crystal & case & functional & height h of Mg above the top atoms of the bare surface [Å] & off-center displacement of Mg [Å] & shortest d(Mg–Al) [Å] & shortest d(Mg–Ti) [Å] & Bader charge of the magnesium atom [e] & maximum host-atom displacement [Å] \\
\hline
Mg in place of one Al atom 2.7 Å below the Al-terminated γ-TiAl(110) surface & indices of the four-atom cell & rev-vdW-DF2 & -2.71 & 0.02 & 2.78 & 2.89 & 1.36 & 0.08 \\